{"compound": "pristine TiN (100) facet", "system": "surface Ti atom (bonded to 5 N, and to O of the adsorbate; 0.1 Å below the adsorbate-free surface's top heavy atom; one of 4 alike) beside intact adsorbed Hf(OMe)4, 0.86 nm⁻² coverage", "method": "r²SCAN+rVV10", "smallest bonded Ti–N distance [Å]": 2.02, "largest bond length d(Ti–N) [Å]": 2.24, "substrate–adsorbate bond distance d(Ti–O) [Å]": 2.21}